Simulation summary

Compound, Symmetry, Case, Functional, Remark, Result
free-standing slab model of the anatase (I41/amd) TiO2 (112) surface containing 6 cation layers, -, with 1 × (O added as a peroxide) on each face per 29 Å² cell, HSE06 on r2SCAN+rVV10 geometries, not checked against measurements; the k-mesh can miss a band edge, "EA (bulk band edge, mean of both faces) 5.38 eV"
GaAs, "F-43m, No. 216", "boron replacing gallium at the intrinsic stacking fault on the (111) plane, charge 0", r2SCAN (VASP), not checked against measurements; no larger than its uncertainty, "change in the fault energy per 1% of sites (of the Ga sites, estimated for a dilute random solution) 0.1 mJ/m²"